Computed values

At the RPBE//rev-vdW-DF2 level, a N(CH3)2 overlayer on the Al/Cu-terminated η2-CuAl(001) surface, indexed with b < c < a (simulation cell of 1.23 nm² in the surface plane) (remark: not checked against measurements; the surface itself rearranges) shows an adlayer energy of formation normalized per adsorbate, 2.4 adsorbates per nm², reference gases CH4, NH3 and H2 of 1.81 eV, an adlayer energy of formation normalized per adsorbate, 3.2 adsorbates per nm², reference gases CH4, NH3 and H2 of 1.90 eV, an adlayer energy of formation normalized per adsorbate, 4.1 adsorbates per nm², reference gases CH4, NH3 and H2 of 2.11 eV and an adlayer energy of formation normalized per adsorbate, 4.9 adsorbates per nm², reference gases CH4, NH3 and H2 of 2.30 eV.
At the ωB97X-D3(BJ) level, the gas-phase reaction Ni(allyl)Cp + GeH4 → NiHCp + GeH3CH2CHCH2 shows a ΔS_act at 298 K and 1 bar (triplet PES, separated reactants as reference) of -139.5 J/(mol K) and a change in zero-point energy on going from the free reactants to the triplet transition state of 2.8 kJ mol⁻¹.
At the PBE0-D3(BJ)//ωB97X-D3(BJ) level, the product complex of the gas-phase ligand exchange Ni(Me-amd)2 + SiH2Cl2 → Ni(Me-amd)Cl + SiH2ClN(C(CH3)(NCH3))(CH3) (singlet; Me-amd: N,N'-dimethylacetamidinate) (remark: not checked against measurements; spin-contaminated) shows an enthalpy relative to the separated reactants at 298 K of -99.4 kJ mol⁻¹.
At the r2SCAN+rVV10 level, an F atom (no bond to the surface; accepting 3 H bonds from N) of reacted HF (split into F (with no bond to the surface) and H (on N)) on GaN(10-10) fully covered with Ga-NH2 and N-H groups (one NH2 per top Ga, one H per top N) (surface concentration Γ = 1.01 nm⁻²) (remark: other products may be lower) shows a length of the shortest hydrogen bond accepted from N (H to acceptor) of 1.44 Å and a z − z(top heavy atom of the adsorbate-free surface) of 0.4 Å.
According to DFT-HSE06, m-ZrO2 in P21/c co-substituted on the anion sublattice by N (1.56%) and H (1.56%) (Zr32O62NH supercell, zero stress) has a direction-averaged clamped-strain static permittivity of 19.2, a lowest principal static dielectric constant at constant strain of 16.4, an intermediate principal value of the clamped static dielectric tensor of 19.9 and a largest principal static εr at constant strain of 21.2.
According to PBEsol ΔSCF on HSE06 geometries, an O atom (bonded to 2 Si at 1.65 to 1.67 Å with an angle of 146°; 2.0 Å from the defect's centre; 0.1 Å into the Si from the interface) at a Si dangling bond (backed by two Si and one O) with added F (charge 0; 0.2 Å into the Si from the interface) in a stack of Al2O3/Si(001) (remark: atoms' shifts narrowly missed their lab check; one small model of the interface) has an O 1s CLS vs. the same atom with the defect absent of 0.20 eV, an initial-state contribution to the O 1s core-level shift relative to the same atom without the defect of 0.19 eV and an O 1s ΔBE, final-state part (with defect minus without, same atom) of 0.01 eV.
At the HSE06 on r2SCAN geometries level, an O atom (bonded to 2 In and 2 Ga at 2.03 to 2.29 Å) in a-InGaO (In:Ga = 2:1) (pristine, quenched model 4) (remark: such values missed their lab check; a learned potential made the glass) shows a ¹⁷O NMR quadrupolar coupling parameter C_Q of 2.86 MHz.
According to optB88-vdW//rev-vdW-DF2, the Ni(CH2CHCH2)2 adsorbate on the NiSi(111) slab with mixed Ni–Si termination and a pre-existing Ni adlayer of 7.8 atoms/nm² (simulation cell of 1.16 nm² in the surface plane) (remark: the same calculation in rev-vdW-DF2 missed its lab check on clean surfaces; an adsorbed state may be short-lived) has an E_ads (negative if bound) of -3.84 eV.
According to r2SCAN-D4//ωB97X-D3(BJ), the reactant complex of the gas-phase ligand exchange Ti(CH3)Cl3 + AlI3 → TiCl3I + Al(CH3)I2 (singlet) (remark: not checked against measurements) has an enthalpy relative to the separated reactants at 298 K of -49.5 kJ mol⁻¹.
At the rev-vdW-DF2 level, the band of the rock of CH3 bonded to two Rh (the lower in wavenumber of 2 such; one mode per cell) at the reacting site after the step AlMe3 → AlMe2* + Me* on bare (111)-oriented Rh (lateral cell size 1.0 nm²) (remark: such values missed their lab check in r2SCAN+rVV10; the product may have lower forms) shows a harmonic frequency of 649 cm^-1.
According to DFT-HSE06, the La–O complex (La_Al–O_i) in α-Al2O3 (R-3c) (charge +1, spin 1/2, about C1 symmetry, nucleus: La with 11 O at 2.12 to 3.04 Å, part of the defect, 2.56 Å from the atom with the most spin) has a net unpaired spin inside the atomic Voronoi polyhedron of -0.004 electrons, a p contribution to the site's PAW-sphere spin magnetisation of -0.001 electrons and a d contribution to the site's PAW-sphere spin magnetisation of -0.004 electrons.
According to DFT-PBEsol, the band of the antisymmetric Ge-Cl stretch of Cl bonded to Ge (2 modes per cell) at the reacting site after the step GeCl4(g) → GeCl3* + Cl* (at two bonded surface atoms (bare Si and bare Si)) on Si(110) slab with H atoms on the remaining surface sites (lateral cell size 1.3 nm²) (remark: not checked against measurements; the product may have lower forms; rough, from few k-points) has an IR intensity per cell summed over both in-plane directions of 190 km/mol.
According to r2SCAN+rVV10, a free-standing (011) film of 8 cation layers cut from monoclinic (P21/c) Hf0.5Zr0.5O2 (Hf and Zr in alternate planes, with 3 NH3 taken up on each face per 38 Å² cell) (remark: not checked against measurements; sensitive to the arrangement of H) has an eff. coordination no., cation layer 7 from the higher-vacuum-level side of 6.7 and an eff. coordination no., cation layer 8 from the higher-vacuum-level side of 6.6.
At the optB88-vdW//rev-vdW-DF2 level, Al(N(CH3)2)3(ads) + ZrCl4(ads) → Al(N(CH3)2)3Cl(ads) + ZrCl3(ads) on Al-terminated D0₂₃-ZrAl3(110) (remark: the same calculation in rev-vdW-DF2 missed its lab check) shows an energy barrier measured from the isolated adsorbed reactants of 1.35 eV.
At the transition-state theory on r2SCAN+rVV10 level, the reaction Ga-O-H* + LaCp3 → Ga-O-La(C5H5)2* + CpH (next cycle's ligand exchange; following O-H* + GaMe3 → O-GaMe2* + CH4 and then O-GaMe2* + H2O → O-GaMe(OH)* + CH4 and then O-GaMe(OH)* + H2O → O-Ga(OH)2* + CH4; the grafted Ga is bonded to one O and one OH of the surface) on α-cristobalite SiO2(101) surface with 4.9 single silanol groups/nm² (periodic cell with a 1.63 nm² cross section) (remark: this method missed its lab check on barriers; the products lie above the transition state; the reference surface relaxed to a lower form; the starting fragment isn't quite the equation's) shows a log10 of the first-order rate constant in s⁻¹ for barrier crossing from the adsorbed state at 100 °C of 7.6, a log10 of the first-order rate constant in s⁻¹ for barrier crossing from the adsorbed state at 200 °C of 8.6, a log10 of the first-order rate constant in s⁻¹ for barrier crossing from the adsorbed state at 300 °C of 9.3 and a log10 of the first-order rate constant in s⁻¹ for barrier crossing from the adsorbed state at 400 °C of 9.8.
At the PBEsol ΔSCF on r2SCAN+rVV10 geometries level, a surface Hf atom (bonded to 6 O and N, and to F of the adsorbate; 1.6 Å below the adsorbate-free surface's top heavy atom) beside intact adsorbed MoF6 on amine-functionalized monoclinic HfO2(001) bearing 3.8 bridging NH2 and 3.8 bridging OH groups per square nanometer (surface concentration Γ = 0.95 nm⁻²) (remark: its lab check passed, but had no case like this; the surface is metastable, as it has a lower form; at best metastable, as a reacted form is lower; less sure for a transition metal in a compound) shows a ΔEB(Hf 4f7/2) relative to the substrate line of 0.37 eV.
At the PBE0-D3(BJ)/SMD//B3LYP-D4 level, the aqueous Si–Ge oxidation reaction between H2O2 and the Si(GeH3)(OH)2–GeH3 molecular cluster model of SiGe (1 M etchant, +6 explicit H2O, multi-step oxidation) (remark: this method missed its lab check) shows a ΔGRC relative to isolated reactants (T = 25 °C) of 7.2 kJ mol⁻¹, a Gibbs free energy of the first transition state (Si-O bond formation and H transfer) relative to the separated reactants at 25 °C of 67.5 kJ mol⁻¹, a Gibbs free energy of the intermediate (adduct) relative to the separated reactants at 25 °C of 57.4 kJ mol⁻¹, a Gibbs energy of the second transition state relative to the separated reactants, Ge-O forms, Si-Ge breaks, O-O breaks and 2 H transfers, 25 °C of 66.1 kJ mol⁻¹ and a Gibbs free energy of the product complex relative to the separated reactants at 25 °C of -439.3 kJ mol⁻¹.
According to r2SCAN+rVV10, the band of the C-H stretch of CH3 bonded to N (the lower in wavenumber of 2 such; 2 modes per cell) at the reacting site before the step NMe2* → MeN=CH2* + H* (earlier: NMe2 is adsorbed alone) on bare (0001)-oriented Ru (lateral cell size 1.0 nm²) has an average bond length for the stretching mode of 1.111 Å and a bond-parallel Cartesian force constant k∥ between the two bonded atoms of 24.4 eV/Å².
According to HSE06 on r2SCAN geometries, a Ga atom (neighbours O at 1.82, 1.84 and 1.88 Å; H at 1.56 Å; nearest metal Ga at 2.98 Å; 1.56 Å from the defect) at an O vacancy holding one H (charge -1; as H on metal; the missing O was bonded to 2 In and 1 Ga; nearest metals Ga at 1.9 Å, In at 2.3 Å, In at 2.5 Å, In at 3.6 Å and Ga at 3.7 Å) in a-InGaO (In:Ga = 1:1) (remark: such values missed their lab check; a learned potential made the glass; it may ionize in a larger cell; metals trap two of the electrons, and in HSE06 such forms are almost never as stable as charge +1) has a C_Q(⁷¹Ga) of -22.2 MHz and an electric-field-gradient (EFG) asymmetry η of 0.69.
According to rev-vdW-DF2, TaBr adsorbed on Al-terminated Al3Ta(110) precovered with 17.9 Ta per nm² (simulation cell of 1.4 nm² in the surface plane) has a shortest Ta_ads–Ta_surf distance of 2.65 Å, a closest Br(ads)–Ta(surf) contact of 2.83 Å and an intra-adsorbate Ta–Br bond length of 2.94 Å.
According to binary-encounter-Bethe (BEB) theory on G0W0 levels//ωB97X-D3(BJ), gaseous SnH2Br (name: bromodihydridotin) (remark: not checked against measurements) has a total electron-impact ionization cross section Q_ion(10 eV) of 0.179 Å², a total electron-impact ionization cross section Q_ion(12 eV) of 0.850 Å², a total electron-impact ionization cross section Q_ion(15 eV) of 2.71 Å², a total electron-impact ionization cross section Q_ion(20 eV) of 5.31 Å², a total electron-impact ionization cross section Q_ion(30 eV) of 8.24 Å² and a total electron-impact ionization cross section Q_ion(50 eV) of 9.77 Å².
According to r2SCAN+rVV10, the reaction In(CH3)3(g) + H* → In(CH3)2* + CH4(g) (exchange with a surface group; the molecule's C atom bonds to the surface group's H atom, and the rest of the molecule stays on the surface) at a surface In atom on H-terminated InN(0001) (θ_H = 0.75 ML, cell area 1.30 nm²) (remark: a carrier lies partly on the slab's underside; other bonds change too) has a TS distance between the C and H atoms that become bonded of 1.52 Å, a d(In–C) at the TS (bond cleaved) of 2.38 Å, a d(In–H) at the TS (bond cleaved) of 2.01 Å and a lower bound on the imaginary frequency of the transition state of 1135 cm^-1.
According to LC-ωPBE-D3(BJ)/SMD//B3LYP-D4, the aqueous cleavage of the Si-Ge bond of Si(GeH3)(OH)2-GeH3 (a cluster model of SiGe) by water (3 further explicit waters, in pure water, associative path) (remark: this method missed its lab check) has a ΔG of TS1 for Si-O bond formation at 25 °C with respect to the separate reactants of 65.5 kJ mol⁻¹, a G_rel of the 1st intermediate (adduct, T = 25 °C, referenced to separated reactants) of 61.4 kJ mol⁻¹, a ΔG(TS2, Si–Ge cleavage + H transfer) vs. separated reactants at 25 °C of 85.4 kJ mol⁻¹ and a relative Gibbs energy ΔG of INT2 (bond cleaved, incoming group bound to the central atom, 25 °C, separated reactants as zero) of 61.6 kJ mol⁻¹.
According to r2SCAN on r2SCAN+rVV10 geometries, Y in place of Hf at the 180° domain wall on (010) in polar orthorhombic (Pca21) HfO2 (with the tetragonal pattern kept and the polar layers in register, at +1% biaxial strain across the polar axis, charge -1, defect at (0, 0, 0) of the non-polar parent's cell, one defect per 53 Å² of wall) (remark: not checked against measurements; uncorrected for its images' field, which can attract the wall) has a defect binding energy at the domain wall, where positive values favor binding of 0.015 eV and a magnitude of ΔE between the domains on either side of the wall of 0.000 eV.
According to DFT-HSE06, interstitial hydrogen in amorphous InGaZnO4 quenched at 270 K/ps (sample #5, 168 atoms) (remark: a learned potential made the glass; the activation energy is too high, to judge by measurements) has a migration energy for long-range transport measured from the global-minimum site, charge state +1 of 0.99 eV.
According to HSE06 on r2SCAN geometries, a Ga atom (bonded to 4 O; 2.45 Å from the defect) at an O vacancy (charge 0; the missing O was bonded to 1 In, 1 Ga and 1 Zn; nearest metals In at 1.8 Å, Ga at 2.5 Å, Zn at 2.6 Å, Zn at 2.7 Å and In at 3.3 Å) in amorphous In-Ga-Zn oxide (In:Ga:Zn = 3:2:1) (remark: such values missed their lab check; a learned potential made the glass; it may ionize in a larger cell) has a C_Q(⁷¹Ga) of 30.8 MHz.
At the PBEsol on r2SCAN geometries level, Ge on Ta's site in amorphous Ta40W35Si25 (mean over sites) (remark: not checked against measurements; a learned potential made the glass; only 1 site gave a value; sites were chosen for an easy hop of the host's atom) shows a solute–vacancy binding energy for an adjacent Ta vacancy (positive = attraction) of 0.29 eV, an activation barrier for a jump into an adjacent vacant Ta site of 0.05 eV and an Ea(vacancy hop) − Ea(Ta self-hop), from barrier difference minus vacancy binding of -0.64 eV.
At the DFT-r2SCAN level, a native Al interstitial (Al_i) in orthorhombic Ni5Al3 (Cmmm) (with b the longer of the a and b axes) (remark: not checked against measurements; its lowest form is Al on Ni's site plus Ni interstitial; a lower path may exist; the path runs obliquely to this direction) shows a ΔVm (b axis) of 1.4 Å³ and a Vineyard prefactor for migration along b of 43 THz.
At the harmonic transition-state theory on r2SCAN+rVV10//rev-vdW-DF2 level, the reaction SiHCl3* → SiHCl2* + Cl* on Ru/Si-terminated CsCl-type RuSi(110) precovered with 12.3 O per nm² (simulation cell of 0.97 nm² in the surface plane) (remark: the same calculation in rev-vdW-DF2 missed its lab check on clean surfaces' barriers; the surface itself rearranges; the layer rearranges into a lower form than its reference; the layer has a lower arrangement that the search missed; the barrier may be too high, as the path starts above the reactants' lowest state; counts from the reactant's rearranged layer; the top may be too high, as its layer is in a higher form than the reactant's; the search may have missed a lower arrangement of the layer; may include a further rebuilding of the surface) shows a log10 of the forward rate constant in s⁻¹ at 200 °C of -21.5, a log10 of the forward rate constant in s⁻¹ at 300 °C of -15.7 and a log10 of the forward rate constant in s⁻¹ at 400 °C of -11.6.
According to DFT-r2SCAN, Ga on Zr's site in ZrN (Fm-3m) (remark: not checked against measurements) has a solution energy of Ga relative to bulk Ga and bulk Zr of 4.60 eV.
At the RPBE//rev-vdW-DF2 level, the reaction TiCl4* → TiCl3* + Cl* on Al-terminated γ-TiAl(110) precovered with 17.5 Al per nm² (simulation cell of 1.37 nm² in the surface plane) (remark: DFT didn't follow the whole path) shows a TS energy vs. gas-phase reactant of 0.35 eV and a change in apparent activation energy relative to the clean surface, both measured from the gas phase of 1.16 eV.
According to DD-RSH-CAM, Re incorporated on the Zn sublattice (Re_Zn) in cubic ordered Mg0.125Zn0.875Se (F-43m) (ordered alloy, Wyckoff position 4b, coordinated by 4 Se at an average distance of 2.47 Å) has an E_ZPL (electron capture, initial charge +2) of 2.43 eV, a relaxation energy for electron capture in charge state +2 of 0.24 eV, a mean phonon energy ħω for electron capture at q = +2 of 24 meV, a lower limit of the Huang-Rhys parameter for electron capture at q = +2 of 9.8, a classical energy barrier to non-radiative electron capture by the defect in charge state +2 of 5.07 eV and a free-to-bound emission peak (radiative electron capture, initial q = +2) of 2.19 eV.